Calculated properties

formula, symmetry, case, functional, density of electronic states g(E) within roughly 0.4 eV on either side of the Fermi level [states/eV per atom]
WHfS2Te2, "P-6m2, #187", "point defect Bi_Te, sublattice concentration 1/8", rev-vdW-DF2, 0.382
ScTaInC, "P-6m2, #187", "point defect Pb_In (next to 6 In and 6 Sc), with 12.5% lead", PBE, 0.335
Hf3ZrS4Te4, "Cm, #8", -, rSCAN, 0.163
SnSiGe2, R3m, -, LAK, 0.028